Al–CH3CH(CH2)CH3 bond scission in Al(CH3CH(CH2)CH3)2F* yielding Al(CH3CH(CH2)CH3)F* and CH3CH(CH2)CH3* on the Al/Ni-terminated NiAl(110) slab | RPBE//rev-vdW-DF2 | activation energy from the adsorbed reactant 0.25 eV | transition-state energy relative to the gas-phase reactant 0.08 eV
loss of one Cl atom from adsorbed SiCl2F2 to the surface, forming SiClF2* and Cl*, on Si-terminated TaSi2(10-12) | RPBE//rev-vdW-DF2 (remark: not checked against measurements) | reaction energy for separately adsorbed reactants and products -0.51 eV
a stack of α-In2Se3-type In2S3 (fourfold side down), α-In2Se3-type In2S3 (fourfold side up) and α-In2Se3-type In2S3 (fourfold side down) (bottom to top) in AbBcA BaCcB CaAbC stacking, sites lettered from the bottom, anions in capitals | LDA (remark: not checked against measurements) | vdW gap d_vdW between layers 1 and 2 from the bottom (atomic plane to atomic plane) 2.763 angstrom | vdW gap d_vdW between layers 2 and 3 from the bottom (atomic plane to atomic plane) 2.825 angstrom
hexagonal Sn3Zr5Se (space group #193), structure optimized with r2SCAN | r2SCAN + Boltzmann transport with a constant mean free path (remark: this method missed its lab check; the mean Hall coefficient's sign depends on the scattering that is assumed; the bands' parts of the mean Hall coefficient nearly cancel, so unequal scattering could change even its sign; so anisotropic that a polycrystal's value can lie far from the mean) | low-field Hall coefficient R_0 for H ∥ a at T = 295 K 1.79 ×10⁻¹⁰ m³/C | 295 K low-field ordinary Hall coefficient (B along c, electrons negative, holes positive) -8.13 ×10⁻¹⁰ m³/C | ordinary R_H at 295 K (low-field limit, directional average, negative if electron-like) -1.52 ×10⁻¹⁰ m³/C
gas-phase dissociative ionization e⁻ + SiMe2(OH)2 → SiMe2(OH) + OH⁺ + 2 e⁻ | ωB97M-V//ωB97X-D3(BJ) (remark: not checked against measurements) | thermochemical threshold at 0 K 18.77 eV
clean Mo(110) single-crystal surface, ordered monolayer of the carboxylic acid C12H24O3 (R-COOH → RCOO* + ½ H2, R = 11-hydroxyundecyl), molecules packed at 4.09 per nm², 2 to a cell | optB88-vdW on rev-vdW-DF2 geometries (remark: this kind of calculation missed its lab check; such changes were mostly too negative; noisy by about 0.05 eV; a carboxylate has bent over, and binds through its carbon too) | work function shift ΔΦ on coating -1.25 eV
the aqueous conversion of [Ga(C2H7NO)(H2O)4]³⁺ (octahedral, singlet, ligand bound by 1 alcohol OH and 1 amine N, protonated at coordinated alcohol O) to [Ga(C2H8NO)(OH)(H2O)4]³⁺ (octahedral, singlet, ligand bound by 1 alcohol OH, protonated at amine N and coordinated alcohol O), balanced by liquid water; ligand, in any protonation state: ethanolamine | r2SCAN-D4/SMD//B3LYP-D4 with no outer waters (remark: not checked against measurements) | standard Gibbs energy difference (products − reactants) at 25 °C -1.0 kJ/mol
3-atom W cluster on chlorinated monoclinic HfO2(-111), with 2.3 terminal Cl and 6.9 bridging Cl per nm², lowest-energy motif found, surface reactions not excluded | r2SCAN+rVV10 (remark: this method missed its lab check; may include a change of the surface itself; it reacts with the surface, and a lower structure may well be missing) | average adatom–adatom binding energy per atom of the cluster, isolated-adatom reference (positive = attractive) 1.38 eV
[Hf(OH)4(H2O)2](aq) + C2H5NO2(aq) = [Hf(C2H4NO2)(OH)3(H2O)2](aq) + H2O, ligand, in any protonation state: acetohydroxamate | PBE0-D3(BJ)/SMD//B3LYP-D4 with no outer waters (remark: not checked against measurements, and ωB97M-V/SMD's mean absolute error on binding constants is 8.1 log units) | base-10 logarithm of the equilibrium constant at 25 °C 5.2
aqueous-phase reaction between HCl and Si(NH2)4 forming NH3 and SiCl(NH2)3, undissociated species, c = 1 mol/L, pure H2O as implicit solvent only | PBE0-D3(BJ)/SMD//B3LYP-D4 (remark: checked against only a few measurements) | ΔG at 25 °C -59.8 kJ/mol
α-MoSi2 (space group I4/mmm), As on Si's site | r2SCAN (remark: not checked against measurements) | relaxation volume ΔV_rel 3.0 Å³ | dE_f/dε for biaxial strain in the (001) plane, tension positive -95 meV/% | strain coefficient of the formation energy for uniaxial stress along [100], tension positive -36 meV/%
amorphous Ga2O3 (a-Ga2O3), O atom (neighbours Ga at 1.88 Å (which has 5 O), Ga at 1.91 Å (5 O), Ga at 1.99 Å (5 O)), undefected host, quenched structure no. 1, broadening width 1 eV, energies corrected to reproduce the experimental peak in ZnO | r2SCAN with half a core hole (remark: such values missed their lab check; a learned potential made the glass) | E_onset (O K-edge, σ = 0.25 Mb) 532.61 eV | E_centroid (O K-edge XAS, 528–548 eV) 539.67 eV | O K-edge NEXAFS peak position (1st of 3) 534.3 eV | energy position of oxygen K-edge XANES peak 2 of 3 537.1 eV | energy of the 3rd of 3 peaks in the O K-edge XAS spectrum 541.0 eV